DFT results

1. InGaZnO4 in the R3m structure with 11.1% Nb occupancy of the In positions (dopant density 1.4×10²¹ cm⁻³), crystalline, Ga and Zn in distinct layers, ordered neutral dopants, lattice constants fixed at pristine r2SCAN values, dopant site symmetry m, SOC neglected: HSE06 on r2SCAN geometries (remark: this method missed its lab check; another form is close in energy, and other methods may prefer it) calculated dopant-induced band-gap change ΔE_g between host-derived band edges -0.057 eV
2. heavily doped Si (Fd-3m) with Sb substituting for 0.463% of the host atoms (2.3×10²⁰ cm⁻³), without spin-orbit coupling, periodic arrangement of neutral dopant atoms, undoped bulk r2SCAN cell dimensions: DFT (r2SCAN) (remark: the same calculation in HSE06 missed its lab check) calculated dopant-induced band-gap change ΔE_g between host-derived band edges -0.010 eV
3. cubic SiC (3C, F-43m) with 3.12% of the silicon atoms replaced by phosphorus (1.5×10²¹ cm⁻³), without spin-orbit coupling, periodic arrangement of neutral dopant atoms, undoped bulk r2SCAN cell dimensions: HSE06 on r2SCAN geometries (remark: this method missed its lab check) calculated dopant-induced band-gap change ΔE_g between host-derived band edges -0.043 eV
4. P-substituted 2H-WS2 (P63/mmc, 2.08% of S replaced, N_P = 7.7×10²⁰ cm⁻³), layered bulk, neutral dopants in a periodic supercell, undoped r2SCAN+rVV10 lattice parameters, without SOC: TASK on r2SCAN+rVV10 geometries (remark: the same calculation in HSE06 missed its lab check) calculated dopant-induced band-gap change ΔE_g between host-derived band edges -0.090 eV
5. SiGe (F-43m) with In on 6.25% of the Ge sites (1.5×10²¹ cm⁻³), ordered alloy, periodic array of neutral dopants, at the undoped r2SCAN lattice, no spin-orbit coupling: HSE06 on r2SCAN geometries (remark: this method missed its lab check) calculated dopant-induced band-gap change ΔE_g between host-derived band edges -0.170 eV
6. crystalline germanium (Fd-3m) doped to 1.4×10²¹ cm⁻³ with substitutional antimony (3.12 atomic percent), neutral dopants arranged periodically, fixed undoped r2SCAN cell, without spin-orbit interaction, E_c evaluated at L: LAK on r2SCAN geometries (remark: the same calculation in HSE06 missed its lab check) calculated dopant-induced band-gap change ΔE_g between host-derived band edges -0.003 eV
7. heavily doped Si (Fd-3m) with N substituting for 1.56% of the host atoms (7.7×10²⁰ cm⁻³), without spin-orbit coupling, r2SCAN cell size and shape kept as before doping, periodically spaced neutral dopants, local point group 3m: HSE06 on r2SCAN geometries (remark: not checked against measurements; another form is close in energy, and other methods may prefer it; other states lie between the host-like edges) calculated dopant-induced band-gap change ΔE_g between host-derived band edges -0.020 eV, calculated energy gap between the highest occupied and lowest unoccupied bands of the doped cell on the k-point mesh 0.679 eV
8. β-Ga2O3 (C2/m) with Ti on 8.33% of the Ga sites (3.2×10²¹ cm⁻³), periodic array of neutral dopants, site beside 6 O, at the undoped r2SCAN lattice, no spin-orbit coupling: HSE06 on r2SCAN geometries (remark: this method missed its lab check; other states lie between the host-like edges) calculated dopant-induced band-gap change ΔE_g between host-derived band edges 0.284 eV
9. SiGe:Sb (F-43m, N_Sb = 2.2×10²⁰ cm⁻³, 0.926% of Si sites), non-SOC calculation, ordered alloy host at its undoped r2SCAN lattice constants, periodic neutral impurity array: DFT (r2SCAN) (remark: the same calculation in HSE06 missed its lab check) calculated dopant-induced band-gap change ΔE_g between host-derived band edges -0.009 eV
10. InAs:Bi (F-43m, N_Bi = 2.8×10²⁰ cm⁻³, 1.56% of As sites), periodically arranged neutral impurities, cell dimensions from r2SCAN+rVV10 for the undoped crystal, no spin-orbit interaction: TASK on r2SCAN geometries (remark: the same calculation in HSE06 missed its lab check) calculated dopant-induced band-gap change ΔE_g between host-derived band edges -0.035 eV
11. heavily doped Ge (Fd-3m) with Sn substituting for 0.781% of the host atoms (3.4×10²⁰ cm⁻³), neutral dopants arranged periodically, fixed undoped r2SCAN cell, without spin-orbit interaction, E_c evaluated at L: HSE06 on r2SCAN geometries (remark: this method missed its lab check; other states lie between the host-like edges; the band edge that is followed isn't the host's outermost in this method) calculated dopant-induced band-gap change ΔE_g between host-derived band edges -0.002 eV
12. GaAs (F-43m) with Te on 3.7% of the As sites (8.1×10²⁰ cm⁻³), periodic array of neutral dopants, at the undoped r2SCAN lattice, no spin-orbit coupling: LAK on r2SCAN geometries (remark: the same calculation in HSE06 missed its lab check) calculated dopant-induced band-gap change ΔE_g between host-derived band edges 0.024 eV
13. Ge (Fd-3m) with Te on 1.85% of the Ge sites (8.1×10²⁰ cm⁻³), periodic array of neutral dopants, at the undoped r2SCAN lattice, no spin-orbit coupling, conduction band edge taken at L: TASK on r2SCAN geometries (remark: the same calculation in HSE06 missed its lab check; the band edge that is followed isn't the host's outermost in this method) calculated dopant-induced band-gap change ΔE_g between host-derived band edges -0.080 eV
14. Sn-doped Si3Ge (P-4m2, 6.25% of Ge sites substituted, 7.5×10²⁰ cm⁻³), non-SOC calculation, ordered alloy host at its undoped r2SCAN lattice constants, periodic neutral impurity array: TASK on r2SCAN geometries (remark: the same calculation in HSE06 missed its lab check) calculated dopant-induced band-gap change ΔE_g between host-derived band edges -0.038 eV
15. Sc-doped β-Ga2O3 (C2/m, 8.33% of Ga sites substituted, 3.2×10²¹ cm⁻³), periodic supercell, dopant charge state q = 0, site next to 6 O, undoped r2SCAN cell parameters, SOC not included: TASK on r2SCAN geometries (remark: the same calculation in HSE06 missed its lab check) calculated dopant-induced band-gap change ΔE_g between host-derived band edges 0.321 eV
16. SiGe:Al (F-43m, N_Al = 3.7×10²⁰ cm⁻³, 1.56% of Si sites), non-SOC calculation, ordered alloy host at its undoped r2SCAN lattice constants, periodic neutral impurity array: DFT (r2SCAN) (remark: the same calculation in HSE06 missed its lab check) calculated dopant-induced band-gap change ΔE_g between host-derived band edges -0.035 eV
17. heavily doped Ge (Fd-3m) with Bi substituting for 0.781% of the host atoms (3.4×10²⁰ cm⁻³), neutral dopants arranged periodically, fixed undoped r2SCAN cell, without spin-orbit interaction, E_c evaluated at L: DFT (r2SCAN) (remark: the same calculation in HSE06 missed its lab check; the band edge that is followed isn't the host's outermost in this method) calculated dopant-induced band-gap change ΔE_g between host-derived band edges -0.024 eV
18. Nb-substituted 2H-MoTe2 (P63/mmc, 3.12% of Mo replaced, N_Nb = 4.1×10²⁰ cm⁻³), layered bulk, neutral dopants in a periodic supercell, undoped r2SCAN+rVV10 lattice parameters, without SOC: r2SCAN on r2SCAN+rVV10 geometries (remark: the same calculation in HSE06 missed its lab check) calculated dopant-induced band-gap change ΔE_g between host-derived band edges -0.018 eV
19. Si (Fd-3m) with Ga on 0.781% of the Si sites (3.9×10²⁰ cm⁻³), periodic array of neutral dopants, at the undoped r2SCAN lattice, no spin-orbit coupling: LAK on r2SCAN geometries (remark: the same calculation in HSE06 missed its lab check) calculated dopant-induced band-gap change ΔE_g between host-derived band edges -0.062 eV
20. Sb-doped ZnO (P63mc, 1.39% of Zn sites substituted, 5.9×10²⁰ cm⁻³), without spin-orbit coupling, r2SCAN cell size and shape kept as before doping, periodically spaced neutral dopants, local point group 3m: DFT (r2SCAN) (remark: the same calculation in HSE06 missed its lab check; another form is close in energy, and other methods may prefer it) calculated dopant-induced band-gap change ΔE_g between host-derived band edges 0.327 eV
21. cubic SiC (3C, F-43m) with 6.25% of the carbon atoms replaced by tellurium (3.0×10²¹ cm⁻³), without spin-orbit coupling, periodic arrangement of neutral dopant atoms, undoped bulk r2SCAN cell dimensions: TASK on r2SCAN geometries (remark: the same calculation in HSE06 missed its lab check) calculated dopant-induced band-gap change ΔE_g between host-derived band edges -0.675 eV
22. InGaZnO4 in the R3m structure with 25% Hf occupancy of the In positions (dopant density 3.1×10²¹ cm⁻³), crystalline, separate Ga and Zn layers, periodic dopants (q = 0), undoped r2SCAN cell, w/o SOC: DFT (r2SCAN) (remark: the same calculation in HSE06 missed its lab check) calculated dopant-induced band-gap change ΔE_g between host-derived band edges 0.075 eV
23. heavily doped β-Ga2O3 (C2/m) in which Si occupies 2.5% of the Ga positions (N_Si = 9.5×10²⁰ cm⁻³), periodic supercell, dopant charge state q = 0, site next to 4 O, undoped r2SCAN cell parameters, SOC not included: HSE06 on r2SCAN geometries (remark: this method missed its lab check) calculated dopant-induced band-gap change ΔE_g between host-derived band edges -0.107 eV
24. 4H-SiC (P63mc) with Ga on 1.56% of the Si sites (7.6×10²⁰ cm⁻³), periodic array of neutral dopants, site beside 4 C (hexagonal), at the undoped r2SCAN lattice, site symmetry 3m, no spin-orbit coupling: TASK on r2SCAN geometries (remark: the same calculation in HSE06 missed its lab check; another form is close in energy, and other methods may prefer it) calculated dopant-induced band-gap change ΔE_g between host-derived band edges -0.042 eV